Formula; System; Method; Remark; Result
α-cristobalite SiO2(101) terminated by 4.9 non-geminal single silanol groups per nm²; "reaction O-SiHMe2* + O3 → O-SiHMe(OOOMe)* (oxidant's insertion; following O-H* + SiH2Me2 → O-SiHMe2* + H2; the grafted Si is bonded to one O of the surface), in-plane supercell area 1.63 nm²"; r²SCAN+rVV10; -; zero-point correction to the adsorption energy before reaction 0.03 eV
HCHO(ads) on Ir(111) precovered with cyclopentadienyl (Cp) groups at 1.9 per nm²; slab cell with a surface area of 1.61 nm²; RPBE//rev-vdW-DF2; "the same calculation in rev-vdW-DF2 missed its lab check on clean surfaces; an adsorbed state may be short-lived; the layer has a lower arrangement that the search missed; the clean surface's cell may differ in width"; change in adsorption energy from the clean surface (positive if weaker) 0.15 eV
aminated m-HfO2(001) with 3.8 bridging NH2/nm² and 3.8 bridging OH/nm²; "O atom (in HO2; bonded to O, and to Hf of the surface) of reacted O3 (split into HO2 (with H from the slab, on Hf) and H2NO (with NH2 from the slab, with no bond to the surface)), adsorbed at an areal density of 0.95/nm²"; r²SCAN ΔSCF on r²SCAN+rVV10 geometries; "its lab check passed, but had no case like this; the surface is metastable, as it has a lower form; other products may be lower"; "core-level O 1s binding energy (from the vacuum level of the adsorbate-free surface, calibrated to one measured line) 536.96 eV; core-level O 1s binding-energy shift (relative to the substrate's own line) 2.25 eV; initial-state part of the O 1s shift (relative to the substrate's own line) 2.03 eV; final-state (screening) part of the O 1s shift (relative to the substrate's own line) 0.22 eV"
amorphous oxide of Ga and Zn in the atomic ratio 2:1; "Zn atom (bonded to 5 O; to 6 O without the defect; 3.55 Å from the defect) at interstitial H (charge +1; as a hydroxyl; nearest metals Ga at 2.4 Å, Ga at 2.5 Å, Zn at 2.5 Å, Ga at 2.6 Å and Ga at 3.4 Å)"; r2SCAN; "not checked against measurements; a learned potential made the glass; includes a lasting rearrangement of the glass; without the cell's charged background, about 0.2 eV higher per unit of positive charge; with the core hole its sign may differ"; "initial-state Zn 1s binding-energy shift (relative to its element's mean in the defect-free film) -0.50 eV; initial-state Zn 1s binding-energy shift (relative to the same atom without the defect) -0.10 eV"